Formula; Symmetry; Case; Functional; Remark; Result
monoclinic HfO2; -; defect pair of a tantalum substitutional on hafnium and an interstitial nitrogen atom (Ta_Hf–N_i), most favourable atomic arrangement for each defect charge; hybrid DFT (HSE06); "the pair may not be bound; not checked against measurements"; "change in formation energy at a hydrostatic volume change of -1.5% (charge +2, Fermi level at the valence band top) -36 meV; change in formation energy at a hydrostatic volume change of +1.5% (charge +2, Fermi level at the valence band top) 14 meV; change in formation energy at -2% biaxial strain in the (001) plane (charge +2, Fermi level at the valence band top) -64 meV; change in formation energy at +2% biaxial strain in the (001) plane (charge +2, Fermi level at the valence band top) -9 meV; change in formation energy at -1% strain under uniaxial stress along [100] (charge +2, Fermi level at the valence band top) -68 meV; change in formation energy at +1% strain under uniaxial stress along [100] (charge +2, Fermi level at the valence band top) 68 meV"
4H-SiC; P63mc; Nb on Si's site, in its lowest form at each charge; hybrid DFT (HSE06); not checked against measurements; "change in formation energy at a hydrostatic volume change of -1.5% (charge +1, Fermi level at the valence band top) 154 meV; change in formation energy at a hydrostatic volume change of +1.5% (charge +1, Fermi level at the valence band top) -149 meV; change in formation energy at -2% biaxial strain in the (001) plane (charge +1, Fermi level at the valence band top) 525 meV; change in formation energy at +2% biaxial strain in the (001) plane (charge +1, Fermi level at the valence band top) -372 meV; change in formation energy at -1% strain under uniaxial stress along [100] in the most favourable orientation (charge +1, Fermi level at the valence band top) 154 meV; change in formation energy at +1% strain under uniaxial stress along [100] in the most favourable orientation (charge +1, Fermi level at the valence band top) -58 meV"
α-Al2O3; R-3c; C on Al's site next to C on O's site, in its lowest form at each charge; hybrid DFT (HSE06); not checked against measurements; "change in formation energy at a hydrostatic volume change of -1.5% (charge -3, Fermi level at the valence band top) 366 meV; change in formation energy at a hydrostatic volume change of +1.5% (charge -3, Fermi level at the valence band top) -376 meV; change in formation energy at -2% biaxial strain in the (001) plane (charge -3, Fermi level at the valence band top) 637 meV; change in formation energy at +2% biaxial strain in the (001) plane (charge -3, Fermi level at the valence band top) -1364 meV; change in formation energy at -1% strain under uniaxial stress along [100] in the most favourable orientation (charge -3, Fermi level at the valence band top) 30 meV; change in formation energy at +1% strain under uniaxial stress along [100] in the most favourable orientation (charge -3, Fermi level at the valence band top) -302 meV"
monoclinic ZrO2; P21/c; defect pair of a niobium substitutional on zirconium and a scandium substitutional on zirconium (Nb_Zr–Sc_Zr), most favourable atomic arrangement for each defect charge; hybrid DFT (HSE06); not checked against measurements; "change in formation energy at a hydrostatic volume change of -1.5% (charge 0) -84 meV; change in formation energy at a hydrostatic volume change of +1.5% (charge 0) 80 meV; change in formation energy at -2% biaxial strain in the (001) plane (charge 0) -190 meV; change in formation energy at +2% biaxial strain in the (001) plane (charge 0) 145 meV; change in formation energy at -1% strain under uniaxial stress along [100] (charge 0) -25 meV; change in formation energy at +1% strain under uniaxial stress along [100] (charge 0) 26 meV"
ordered Hf0.5Zr0.5O2; Pc; defect pair of a gallium substitutional on hafnium and a titanium substitutional on hafnium (Ga_Hf–Ti_Hf), atomically ordered alloy, global-minimum geometry for each charge state q; hybrid DFT (HSE06); not checked against measurements; "change in formation energy at a hydrostatic volume change of -1.5% (charge -1, Fermi level at the valence band top) -61 meV; change in formation energy at a hydrostatic volume change of +1.5% (charge -1, Fermi level at the valence band top) 21 meV; change in formation energy at -2% biaxial strain in the (001) plane (charge -1, Fermi level at the valence band top) -198 meV; change in formation energy at +2% biaxial strain in the (001) plane (charge -1, Fermi level at the valence band top) -141 meV; change in formation energy at -1% strain under uniaxial stress along [100] (charge -1, Fermi level at the valence band top) 13 meV; change in formation energy at +1% strain under uniaxial stress along [100] (charge -1, Fermi level at the valence band top) -45 meV"
wurtzite GaN; P63mc; F on N's site next to Sn on Ga's site, in its lowest form at each charge; hybrid DFT (HSE06); not checked against measurements; "change in formation energy at a hydrostatic volume change of -1.5% (charge +1, Fermi level at the valence band top) 207 meV; change in formation energy at a hydrostatic volume change of +1.5% (charge +1, Fermi level at the valence band top) -205 meV; change in formation energy at -2% biaxial strain in the (001) plane (charge +1, Fermi level at the valence band top) 438 meV; change in formation energy at +2% biaxial strain in the (001) plane (charge +1, Fermi level at the valence band top) -398 meV; change in formation energy at -1% strain under uniaxial stress along [100] in the most favourable orientation (charge +1, Fermi level at the valence band top) 99 meV; change in formation energy at +1% strain under uniaxial stress along [100] in the most favourable orientation (charge +1, Fermi level at the valence band top) -66 meV"
Si; -; defect pair of a gallium substitutional and a tin substitutional (Ga_Si–Sn_Si), most favourable atomic arrangement for each defect charge; hybrid DFT (HSE06); -; "change in formation energy at a hydrostatic volume change of -1.5% (charge 0) 138 meV; change in formation energy at a hydrostatic volume change of +1.5% (charge 0) -136 meV; change in formation energy at -2% biaxial strain in the (001) plane in the most favourable orientation (charge 0) 179 meV; change in formation energy at +2% biaxial strain in the (001) plane in the most favourable orientation (charge 0) -268 meV; change in formation energy at -1% strain under uniaxial stress along [110] in the most favourable orientation (charge 0) 14 meV; change in formation energy at +1% strain under uniaxial stress along [110] in the most favourable orientation (charge 0) -80 meV"